Computed values

compound & symmetry & case & functional & result & experiment \\
\hline
BaAl2HfO6 & R32 & at 12 GPa & GW (G₀W₀@PBE) & theoretical Eg 4.8 eV & - \\
Si6GeC5 & P31m & +3% uniaxial strain along [11-20] & GGA-PBE & theoretical Eg (direct) 1.585 eV & - \\
orthorhombic Mg14WGa & Amm2 & - & GGA-PBEsol & electronic DOS in a window of about ±0.4 eV centered on the Fermi energy 0.542 states/eV per atom & - \\
trigonal Mg3Zn5O8 & P3m1 & P3m1 chemical order, 25% hetero-pairs & GGA-PBEsol & enthalpy of formation -1.9 eV atom⁻¹ & - \\
trigonal SrAl2Si2 & P-3m1 & - & GGA-PBEsol & average volume per atom 22 A^3/atom & - \\
ZrSiO4 & Cmmm & - & SevenNet-l3i5 (machine-learned potential) & incompressibility 247 GPa & ZrSiO4 (zircon, I41/amd): bulk modulus 227.9 GPa (single crystal, 298 K, adiabatic, nonmetamict) \\
PdTeSe & P3m1 & +1% biaxial strain in the (11-20) plane & PBE+D3(BJ) & average volume per atom 22 A^3/atom & - \\
cubic BaPbTiSnO6 & F-43m & -2.4% strain applied along the [001] axis & HSEsol & theoretical Eg 4.3 eV & - \\